Simulation summary

formula; space group; system; method; result
VTi2Sb; P42/mmc, No. 131; -; r²SCAN; cell volume per atom 17 Å^3/atom
NaNpTaO6; P-31c; -; r²SCAN; "energy above hull (E_hull) 81 meV per atom; cohesive energy (E_coh) 6.25 eV per atom; ρ 6.93 g/cm3; heat of formation with spin-orbit effects included -2.895 eV per atom"
Y2MnIr4P3; P-4m2; 193Ir Mössbauer spectrum; r²SCAN; mean IS (vs. metallic Ir) 0.09 mm/s
ZnAg3Ca3; C2/m, No. 12; -; r²SCAN; E_f -0.3 eV per atom
ReSm3O8; P21/c, No. 14; -; r²SCAN; "hole effective mass at 2° from the c axis 7.2 mₑ; mh* (∥ b) 9.8 mₑ; hole effective mass at 2° from the normal to the bc plane 11 mₑ"
Nb2UCsO8; P-3m1, No. 164; -; r2SCAN+U; "depth of the other spin channel's band edge below the valence band maximum 1.13 eV; opposite-spin conduction band edge above the CBM 0.30 eV"
PdIrMg2; Fm-3m, No. 225; -; r²SCAN; "reflectance at 450 nm 61 %; reflectance at 550 nm 63 %; reflectance at 633 nm 67 %; reflectance at 650 nm 67 %"
orthorhombic zirconium tungsten phosphate; -; -; r²SCAN; "mean Bader charge on zirconium atoms 2.82 e; mean Bader charge on tungsten atoms 3.02 e; mean Bader charge on phosphorus atoms 3.92 e; mean Bader charge on oxygen atoms -1.37 e"
NbMnBiO5; P-1, No. 2; -; r2SCAN+U; "modulus of elasticity in shear 26.6 GPa; Young's modulus E 67.7 GPa; negative ratio of transverse to axial strain 0.27; ρ 5.94 g/cm3; bulk modulus −V(∂P/∂V) 45.8 GPa; universal anisotropy factor AU 2.2"
Rb4TlCl5; I4/m; -; r2SCAN+rVV10; elastic tensor component C16 8.5 GPa
Mg8Co; I4/mmm; -; r2SCAN with spin–orbit coupling; "magnetic anisotropy constant K 0.044 MJ/m³; E_MAE 0.051 meV per magnetic atom"
LiNH2SO3; Pca21, No. 29; -; r²SCAN; "O 2p electron count per atom (filled states) 4.9; occupied O 2p band center relative to the valence band maximum -2.83 eV"